Simulation summary

crystal & space group & case & theory & largest persistent d-electron local moment in the paramagnet [μ_B] & maximum short-time (τ = 0) d-shell moment [μ_B] & mass enhancement factor \\
\hline
RuIr$_3$ & #47 & - & PBEsol+DMFT & 0.125 & 1.569 & 1.062 \\
Y$_2$CoPtB & #123 & biaxial ε$_∥$ = +1.5%, (110) plane & PBEsol+DMFT & 0.421 & 1.482 & 1.404 \\